Calculated properties

[r2SCAN+rVV10] clean (10-10)-oriented AlN surface, surface N atom (bonded to 4 Al; 0.1 Å below the adsorbate-free surface's top heavy atom) beside reacted NF3 (split into N (on N) and 3 × F (on Al)), adsorption density 1.08 nm⁻² (remark: other products may be lower): shortest bond length N-Al = 1.86 Å, longest bond length N-Al = 1.90 Å